formula, symmetry, case, method, remark, result
ZrSi2, Cmcm, interstitial Re, r2SCAN, not checked against measurements, solution energy of Re relative to bulk Re 0.45 eV
HfN, Fm-3m, Ge on N's site, PBEsol on r2SCAN geometries, not checked against measurements, "defect formation energy of dissolved Ge, chemical potentials set by bulk Ge and N2 6.35 eV"
additional nickel atom in the amorphous MgSiO3 matrix, -, "charge +1, Fermi level at the gap centre, ⟨lowest-energy site⟩ averaged over the simulation cells", r2SCAN+rVV10 on r2SCAN geometries, not checked against measurements; a learned potential made the glass; the glass settled further in some cells, solution energy relative to bulk Ni 1.20 eV; formation energy with μ_Ni set to the energy of an isolated Ni atom -3.64 eV
ZrC, Fm-3m, interstitial Sb, optB86b-vdW on r2SCAN geometries, not checked against measurements; it pushes an atom of C off its site, solution energy of Sb relative to bulk Sb 8.23 eV
tungsten silicide, No. 139, "Sc_W, chemical-potential range limited by precipitation of the pure elements or by vacancies forming spontaneously, without other compounds as competing phases", PBEsol on r2SCAN geometries, not checked against measurements; may not be converged with the cell's size, "solution energy of Sc under W-rich conditions, relative to bulk Sc 0.78 eV; solution energy of Sc under Si-rich conditions, relative to bulk Sc -0.56 eV"
amorphous Zr2Al2O7, -, "one Kr atom, at one cell's lowest site, centred 1.76 Å from the nearest atom of the undisturbed glass, closest contact Kr to O 2.67 Å", r2SCAN on r2SCAN+rVV10 geometries, not checked against measurements; a learned potential made the glass; bonds of the glass change, "dissolution energy (referenced to the free gas, negative if favorable) 4.19 eV"
"BSG (Si30B8O72, B:Si = 4:15)", -, "one NH3 molecule, lowest-energy site in one cell, centered 2.08 Å from the nearest atom of the pristine glass, shortest contact N–B 1.64 Å", r2SCAN+rVV10, not checked against measurements; the glass is a bond-switching model, "dissolution energy (referenced to the free gas, negative if favorable) -1.24 eV; zero-point vibrational energy (ZPVE) correction to the solution energy 0.18 eV"
amorphous phase of Na2Si2O5, -, "one N2 molecule, lowest-energy site in one cell, centered 2.31 Å from the nearest atom of the pristine glass, shortest contact N–Na 2.61 Å", rev-vdW-DF2 on r2SCAN+rVV10 geometries, not checked against measurements; a learned potential made the glass; bonds of the glass change, "dissolution energy (referenced to the free gas, negative if favorable) 0.12 eV"
Mo3Si, Pm-3n, Li on Mo's site, optB86b-vdW on r2SCAN geometries, not checked against measurements, solution energy of Li relative to bulk Li and bulk Mo 1.14 eV
amorphous GeS2, -, "one NH3 molecule, at one cell's lowest site, centred 2.07 Å from the nearest atom of the undisturbed glass, closest contact N to Ge 1.98 Å", PBE0-D3(BJ) on r2SCAN+rVV10 geometries, not checked against measurements; a learned potential made the glass; bonds of the glass change, "dissolution energy (referenced to the free gas, negative if favorable) -1.37 eV"
additional rhodium atom in the amorphous W39Si23N38 matrix, -, "largest interstitial voids as initial sites, relaxed, arithmetic mean over sites", RPBE on r2SCAN geometries, "not checked against measurements; a learned potential made the glass; an estimate, as the glass settled further at some sites; the glass settled further at some sites", solution energy relative to bulk Rh 0.01 eV
zirconium, No. 194, Pd_i, RPBE on r2SCAN geometries, not checked against measurements, solution energy of Pd relative to bulk Pd 0.91 eV